DFT results

CrRh3Zn2 in P4/mmm
functional: r²SCAN
volume: 13 Å^3/atom

Zr2CoAu in No. 38
functional: r²SCAN
theoretical energy gap: 0.0 eV

Am4Zr3TiO14 in No. 166
functional: r²SCAN
volume: 13 Å^3/atom

Sr4FeOsO8 in No. 65
functional: r2SCAN+U
enthalpy of formation: -2.5 eV per atom

Mg2Cu2SbAs in Pm
functional: r²SCAN
unscreened plasma frequency: 1.23 eV
square root of the mean-square Fermi velocity: 3.80 ×10⁵ m/s
figure of merit ρ_0λ: 132 ×10⁻¹⁶ Ω m²
minimum plasma frequency: 1.16 eV
plasma frequency along the direction where it is highest: 1.27 eV
resistivity scaling figure of merit ρλ for the best axis: 124 ×10⁻¹⁶ Ω m²

Pd8Ge2P in No. 12
functional: r²SCAN
electric field gradient V_zz at Ge: -3.24 ×10²¹ V/m²
η_Q(Ge): 0.65
magnitude of C_Q(Ge): 15.4 MHz
position of the highest-frequency peak in the germanium NQR spectrum: 2.47 MHz
electric field gradient V_zz at P: 1.31 ×10²¹ V/m²
η_Q(P): 0.16

KEu2Si4O10F in No. 14
functional: r²SCAN
conduction-band density-of-states effective mass: 0.47 m_0
N_C (300 K): 8.1e+18 cm^-3
ΔE to next CB (same spin): 0.54 eV
ΔE from CBM to opposite-spin CBM: 0.10 eV
valence-band density-of-states effective mass: 29 m_0
effective density of states in the valence band at 300 K: 3.9e+21 cm^-3

KOsOBr4 in C2/m
functional: r2SCAN+rVV10
stiffness coefficient c46: -3.4 GPa

La3Ag3Al in No. 12
functional: r²SCAN
3p orbital population per Al atom (occupied states): 2.3
centre of gravity of the occupied Al 3p states with respect to the Fermi energy: -1.93 eV

BiMoO4F in No. 12
functional: r2SCAN+SOC
spin splitting of the valence band: 0.00 meV
valence-band spin-splitting coefficient α: 0.00 eV Å
spin splitting Δ_CB: 0.00 meV
spin-splitting coefficient α for conduction electrons: 0.00 eV Å

Mn2Al in No. 139
functional: r²SCAN
magnitude of C_Q(Al): 1.85 MHz
position of the highest-frequency peak in the aluminum NQR spectrum: 0.556 MHz

GdAuIn in No. 189
functional: r²SCAN
real part of the dielectric function at 633 nm: 0.56
ε_2 at 633 nm: 24